Computed values

formula; space group; system; theory; remark; result
rhombohedral LaAlO3; R-3c; H–H complex (H_i–H_i), energetically preferred configuration in each charge state; HSE06 hybrid DFT; "rough, as the host's stress is far from linear; it may have changed its form; not checked against measurements"; "Fermi level above EV at which the stable charge state changes between +2 and 0, for the lowest-energy defect orientation at -1% strain under uniaxial stress along [100] 3.328 eV; Fermi level above EV at which the stable charge state changes between +2 and 0, for the lowest-energy defect orientation at +1% strain under uniaxial stress along [100] 3.360 eV"
4H-SiC; P63mc; B on C's site next to B on C's site, in its lowest form at each charge; HSE06 hybrid DFT; "a charge isn't stable at this strain; not checked against measurements"; Fermi level above EV at which the stable charge state changes between +1 and 0, for the lowest-energy defect orientation at -1% strain under uniaxial stress along [100] -0.010 eV